Calculated properties

an isolated Ti impurity in HfO₂ at Δμ(O) = −2.8 eV was studied in r2SCAN (Freysoldt) (remark: Fermi level 2 eV below the conduction edge), where its ΔEf equals 0.229 eV. Within r2SCAN meta-GGA, Mg₂Sc (Cmmm) is found to have a mass density of 2.25 g/cm³, a signed distance to the hull of all other phases (positive above) of 10 meV per atom, a cohesive energy per atom of 2.51 eV/atom and a N(EF) of 0.77 per eV per atom. CsLa2Bi (I4/mmm) (no spin) was studied in DFT (PBE), where its mass density equals 5.10 g/cm³, its cohesive energy per atom equals 3.36 eV/atom and its N(EF) equals 1.40 per eV per atom. KYb3Si5 (Cmcm) (no spin) was studied in r2SCAN+rVV10, where its E_form equals -0.53 eV/atom.